Computed values

wurtzite GaN in P63mc, Ca on Ga's site next to interstitial Li, charge +1, spin 1/2, about Cs symmetry | HSE06 | spin population summed over all Ca atoms: 0.05 electrons | spin population summed over all Ga atoms: -0.02 electrons | spin population summed over all Li atoms: 0.00 electrons | spin population summed over all N atoms: 0.98 electrons
cubic Y2O3 in Ia-3, Ca on Y's site next to a vacancy of O, charge 0, spin 1/2, on the Y site with 6 O at a mean 2.28 Å, about C1 symmetry | r²SCAN on HSE06 geometries | spin population summed over all Ca atoms: 0.14 electrons | spin population summed over all O atoms: 0.26 electrons | spin population summed over all Y atoms: 0.60 electrons
monoclinic ZrO2, (Ta_{Zr}–Ca_{Zr}) defect complex, charge 0, spin 1/2, about C1 symmetry | r²SCAN on HSE06 geometries (remark: this charge is never the stable one) | spin population summed over all Ca atoms: 0.00 electrons | spin population summed over all O atoms: 1.04 electrons | spin population summed over all Ta atoms: 0.00 electrons | spin population summed over all Zr atoms: -0.04 electrons
monoclinic HfO2 in P21/c, no. 14, (Zr_{Hf}–Ca_{Hf}) defect complex, charge -1, spin 1/2, about C1 symmetry | PBEsol on HSE06 geometries (remark: this charge is never the stable one) | spin population summed over all Ca atoms: 0.01 electrons | spin population summed over all Hf atoms: -0.01 electrons | spin population summed over all O atoms: 1.00 electrons | spin population summed over all Zr atoms: 0.00 electrons
Si, point defect Ca_{i}, charge 0, spin 1, about C3v symmetry | r²SCAN on HSE06 geometries (remark: probably depends on the cell's size) | spin population summed over all Ca atoms: 0.12 electrons | spin population summed over all Si atoms: 1.88 electrons